Simulation summary

compound  symmetry  system  functional  theoretical energy band gap [eV]
Sr2BiH2  I4/mmm  on the lattice of Sr2BiF2  hybrid DFT (HSE06)  0.0
D019 WCo3  P63/mmc  -  DFT (PBEsol)  0.0
tetragonal B2PAs  #115  under biaxial strain of -1.5% in the (100) plane  DD-r2SCANH  1.7
CsMgRhCl6  P312  -  N12-SX  3.7
tetragonal AgPt8  #139  -  hybrid DFT (HSE06)  0.0
cubic MnZr3O  #221  -  HISS  0.0
NaScPb2O6  R3  +0.5% biaxial strain in the (10-10) plane  hybrid DFT (HSE06)  2.0
tetragonal Ga3Y4Mg  #123  -  hybrid DFT (HSE06)  0.0